HfO2 (Pca21), N on O's site next to interstitial H, charge +1, spin 1/2, on the O site with 3 Hf at a mean 2.10 Å, about C1 symmetry, nucleus: Hf with 6 O at 2.03 to 2.25 Å and 1 N at 2.22 Å, 2.22 Å from the atom with the most spin; HSE06 (remark: this charge is never the stable one; the electron may be partly the host's own; the isotropic part lacks core polarization); isotropic hyperfine coupling constant of ¹⁷⁷Hf -7.49 MHz; dipolar ¹⁷⁷Hf hyperfine coupling constant T (A∥ = a_iso + 2T) 0.84 MHz